Calculated properties

Compound & Space group & Case & Method & Remark & Result \\
\hline
orthorhombic dysprosium molybdenum oxide (Dy3MoO7) & C2221, No. 20 & - & r²SCAN & 4f moments left out; the magnetic order is undecided & largest atomic moment 0.50 μB; magnetisation 0.08 T; lead of parallel spins over the best other order 1 meV per magnetic atom \\
orthorhombic AsO2 & Pnma, No. 62 & scheme: MBD-FI, parts: layers & HSE06+MBD-FI (on r²SCAN+D4's structures) & - & exfoliation energy in HSE06+MBD-FI 46.2 meV/Å² \\
orthorhombic Yb3B5O12 & Pmna, No. 53 & - & HSE06 & - & calculated band gap 4.4 eV \\
orthorhombic SnZnAsP & I212121, No. 24 & - & r²SCAN+rVV10 & - & formation energy -0.3 eV per atom \\
monoclinic Sn2Be2AsP3 & C2, No. 5 & - & HSE06 & - & volume 20 Å³ per atom \\
trigonal strontium gallium germanide (SrGaGe2) & P-3m1, No. 164 & - & r²SCAN+rVV10 & - & calculated band gap 0.0 eV \\
Ag2BeSnTe4 & I-4 & - & r²SCAN & - & electronic permittivity by r2SCAN 10.77 \\
Y6AgS4 & C2/m & - & r²SCAN & - & density 4.96 g/cm³; energy above competing phases 82 meV/atom; cohesive energy 5.24 eV/atom; states at Fermi level 0.58 per eV per atom \\